First-principles data

Q: What does DD-RSH-CAM give for the Co<sub>i</sub> defect in 2H-WSe<sub>2</sub>?
A: The distance from the Co atom to its nearest neighbour, Se (charge +2) is 2.33 Å, the distance from the Co atom to its nearest neighbour, Se (charge +1) is 2.31 Å and the distance from the Co atom to its nearest neighbour, Se (charge 0) is 2.30 Å.

Q: What does r2SCAN+rVV10 give for the Co<sub>Ge</sub> defect in orthorhombic GeSe (remark: this charge state isn't settled)?
A: The distance from the Co atom to its nearest neighbour, Se (charge 0) is 2.40 Å and the displacement of the Co atom from the lattice site (charge 0) is 0.67 Å.